Computed values

Q: What does r2SCAN+rVV10 give for Ca2InBi4 (space group I4/mmm, tetragonal)?
A: The nearest neighbours (Bi–Bi) is 3.39 Å and the nearest neighbours (Ca–In) is 3.39 Å.

Task: estimate the r2SCAN result for ScTi2In4 (space group I4/mmm, tetragonal).
Answer: nearest neighbours (Ti–Ti) 2.91 Å, nearest neighbours (In–In) 2.92 Å and nearest neighbours (Sc–In) 2.98 Å

Q: What does r2SCAN give for La6In5Sn (space group Cmmm, orthorhombic)?
A: The nearest neighbours (La–In) is 3.38 Å and the nearest neighbours (La–Sn) is 3.40 Å.

Task: estimate the r2SCAN result for TiVPt2 (space group P4/mmm, tetragonal).
Answer: nearest neighbours (V–Pt) 2.73 Å and nearest neighbours (Ti–Ti) 2.76 Å

Task: estimate the r2SCAN result for KBe2B2O4(BO3) (space group Pmn2_1, orthorhombic).
Answer: nearest neighbours (B–O) 1.32 Å, nearest neighbours (Be–O) 1.57 Å and nearest neighbours (K–O) 2.73 Å

Task: estimate the r2SCAN+rVV10 result for Y(NH3)Br3 (space group P-1).
Answer: nearest neighbours (N–H) 1.02 Å, nearest neighbours (Y–N) 2.41 Å, nearest neighbours (H–Br) 2.48 Å and nearest neighbours (Y–Br) 2.70 Å

Q: What does r2SCAN give for Sr2Rh4IrSn3 (space group P-4m2, tetragonal)?
A: The nearest neighbours (Rh–Ir) is 2.59 Å, the nearest neighbours (Rh–Sn) is 2.59 Å and the nearest neighbours (Sr–Rh) is 3.41 Å.

Q: What does r2SCAN give for EuB3O6 (space group C2/c)?
A: The nearest neighbours (B–O) is 1.33 Å and the nearest neighbours (Eu–O) is 2.35 Å.

Q: What does r2SCAN+rVV10 give for Ba4US6 (space group R-3c, rhombohedral)?
A: The nearest neighbours (U–S) is 2.71 Å and the nearest neighbours (Ba–S) is 3.12 Å.

Q: What does r2SCAN give for BaNi2N4 (space group Cmmm)?
A: The nearest neighbours (N–N) is 1.19 Å, the nearest neighbours (Ni–N) is 1.72 Å and the nearest neighbours (Ba–N) is 2.95 Å.

Q: What does r2SCAN give for NaAtO3 (space group Pnma, orthorhombic)?
A: The nearest neighbours (At–O) is 1.92 Å and the nearest neighbours (Na–O) is 2.32 Å.

Task: estimate the r2SCAN result for Y3RhAu (space group P-1, triclinic).
Answer: nearest neighbours (Y–Rh) 2.70 Å and nearest neighbours (Y–Au) 3.01 Å

Task: estimate the r2SCAN result for ZrFe5B2 (space group Immm, orthorhombic).
Answer: nearest neighbours (Fe–B) 2.18 Å and nearest neighbours (Zr–B) 2.59 Å

Q: What does r2SCAN give for Zr4MnRu3 (space group P4/mmm, tetragonal)?
A: The nearest neighbours (Zr–Ru) is 2.81 Å and the nearest neighbours (Zr–Mn) is 2.89 Å.

Task: estimate the r2SCAN result for LiHf2N3 (space group Cmcm).
Answer: nearest neighbours (Hf–N) 2.00 Å and nearest neighbours (Li–N) 2.12 Å

Task: estimate the r2SCAN result for Ca2Ir2ZnAl (space group Ibam, orthorhombic).
Answer: nearest neighbours (Ir–Al) 2.47 Å, nearest neighbours (Ir–Zn) 2.57 Å and nearest neighbours (Ca–Ir) 3.04 Å